Computed values

At the WC level, Al2 C2 Cr1 Hf3 (P3m1) (remark: doubtful: the average over energy may be far from the value at the Fermi level itself, and can even change the other way) shows an electronic density of states near the Fermi level (within about 0.2 eV) of 0.455 states/eV per atom.
According to r²SCAN, Cr1 Ni2 Rh1 (F222) (+1.2% biaxial strain in the (001) plane) (remark: doubtful) has a length of lattice vector a of 5.170 Å, a b lattice parameter of 5.171 Å, a lattice parameter c of 7.227 Å, a mass density of 9.361 g/cc, a mean nearest-neighbour distance of 2.570 Å and a shortest Cr nearest-neighbour distance of 2.570 Å.
According to DD-RSH-CAM, N2O (Pnma) (at 4 GPa) has a theoretical E$_{g}$^dir of 10.45 eV.
In experiments on unstrained TiS2 (1T, P-3m1), the band gap is 0.17 eV. At the sX-LDA level, 1T-TiS$_{2}$ (-2% uniaxial strain along [0001]) shows a theoretical E$_{g}$ of 0.36 eV.
According to MS-PBEl, Fe1 Mg1 Mn1 V1 (F$\bar{4}$3m) (remark: doubtful) has an enthalpy of formation of 0.09 eV atom⁻¹.
According to PBEsol+SOC, Ag2 Al1 Ti1 (Fm$\bar{3}$m) has an electronic density of states near the Fermi level (within about 0.2 eV) of 0.566 states/eV per atom and a Fermi-surface average of v$_{F}$ of 3.998 10⁵ m/s.
According to GGA-PBEsol, Ag1 Na1 Pb1 Se2 (P2/c) has a cell volume per atom of 26.6 Å³ per atom.
According to r²SCAN+rVV10, As1 B2 P1 (I$\bar{4}$2d) has a cell volume per atom of 12.6 Å³ per atom.